Computed values

PtPd₂In (space group P4/mmm, no. 123)
functional: PET-OMat-S (machine-learned potential)
softest optical mode frequency at q = 0 (negative if unstable): 106.2 cm-1

Al3GaGe4Se4 (space group R-3m)
functional: HSE06+D3
configurational energy (Pm ordering taken as zero): -0.798 meV/atom

HfPd₂Se₆ (space group C2/m, no. 12), +2% biaxial strain in the (010) plane, other dimensions held
functional: DFT-HSE06
computed band gap: 0.50 eV

ScCuSSe (space group C2/m, no. 12)
functional: PET-OMAD-S (machine-learned potential)
G_VRH: 33.70 GPa
Hill-averaged Young's modulus: 86.76 GPa
Poisson's ratio from the Hill-averaged bulk and shear moduli: 0.287
longitudinal wave speed cL in a polycrystal: 4.835 km s⁻¹
speed of sound (shear waves, polycrystal): 2.641 km s⁻¹
θD^el: 329.4 K

Y₃Pd₂In₃ (space group P6̄2m, no. 189)
functional: DFT-r2SCAN
computed band gap: 0.00 eV

In₃RbNa₂BiAs (space group P3m1, no. 156)
functional: PET-MAD-S 1.6 (machine-learned potential)
remark: without LO-TO splitting
highest optical phonon frequency at Γ: 207 cm-1

MoGe₃S₄Se₄ (space group P3m1, no. 156)
functional: PBEsol+DMFT
computed band gap: 0.00 eV

In₃Al₃As₄P₂ (space group Cm, no. 8), at 2 GPa
functional: DFT-PBEsol
V/N: 23.8 Å^3/atom

C₃Si₃N₈ (space group P6̄, no. 174)
functional: PET-OMAD-S (machine-learned potential)
elastic constant C44: 138.2 GPa
Poisson's ratio from the Hill-averaged bulk and shear moduli: 0.241
HV (empirical estimate): 24.14 GPa
longitudinal wave speed cL in a polycrystal: 11.79 km s⁻¹
speed of sound (shear waves, polycrystal): 6.884 km s⁻¹
θD^el: 1129 K

Ca₂Li₂STeF₂ (space group P4mm, no. 99)
functional: DFT-HSE06
computed lowest direct bandgap: 3.048 eV

Sr₆AsP₂At₃ (space group C2/m, no. 12), -1% uniaxial strain along [100]
functional: DFT-HSE06
computed band gap: 2.22 eV

BiSc₅Se₆Te₃ (space group P3m1, no. 156)
functional: r2SCAN+D3(BJ)
harmonic mean of the directional hole effective masses: 0.377 m₀